DFT results

Within r2SCAN with HSE06 band edges, a Bi-site vacancy in Y$_{3}$BiO$_{7}$ (yttrium bismuth oxide) [P$\bar{1}$, #2] (1b site (0, 0, 0.5), in equilibrium with the compound's decomposition products) is found to have a formation energy at the VBM for charge state +3 of 2.28 eV, a formation energy at the VBM for charge state +2 of 3.05 eV, a formation energy at the VBM for charge state 0 of 6.08 eV, a formation energy at the VBM for charge state -1 of 7.45 eV, a formation energy at the VBM for charge state -2 of 9.11 eV and a formation energy at the VBM for charge state -3 of 11.31 eV.